1. Mg<sub>2</sub>La<sub>4</sub>TlGaN<sub>2</sub> (I4/mmm): DFT (LDA) (remark: doubtful: it includes the strain energy of another functional's geometry) energy relative to the composition-weighted average of MgLa<sub>2</sub>TlN and MgLa<sub>2</sub>GaN in their P4/mmm forms 3.942 meV atom⁻¹